Simulation summary

Compound	Space group	Method	Lowest optical phonon at the zone centre (negative if imaginary) [cm⁻¹]	Mean electronic relative permittivity	Long-wavelength refractive index (mean over directions)
Ca4H6BrCl	No. 12	PBEsol	98.37	5.066	2.251